First-principles data

monoclinic RhAsP (001) [P2$_{1}$/c], 5.5 Å film by optB86b-vdW -> work function 5.0 eV
hexagonal tantalum diboride (11-20), 4.6 Å film by r²SCAN (remark: doubtful) -> work function 5.2 eV [observed: TaB2 (P6/mmm): work function 4.06 eV (extrapolated to 0 K from linear high-temperature dependence)]
monoclinic ZrTi$_{4}$Ir (010) [C2/m], 9.0 Å film by GGA-PBEsol -> work function 4.3 eV
cubic Ca$_{3}$Cu$_{4}$Ga$_{4}$ (100) [I-43m], 11.2 Å film by HISS -> work function 4.3 eV